* otherwise uncovered (110) surface of AlSb, reaction C2H5* → H* + C2H4(g) (β-hydride elimination; the group's β H atom goes to a surface Sb atom that is bonded to its site) at two bonded surface atoms (Al-C2H5 and bare Sb), surface supercell of 1.61 nm²: r²SCAN+rVV10 H-Sb distance at the transition state (a bond that the reaction forms) 1.78 Å, C-H distance at the transition state (a bond that the reaction breaks) 1.97 Å, Al-C distance at the transition state (a bond that the reaction breaks, shorter of two) 2.04 Å, Al-C distance at the transition state (a bond that the reaction breaks, longer of two) 2.89 Å, lower bound on the transition state's imaginary frequency 688 cm-1